LaYAl2O6 (No. 155), +2.4% strain applied along the [11-20] axis
functional: PBEsol
mean long-wavelength refractive index: 2.124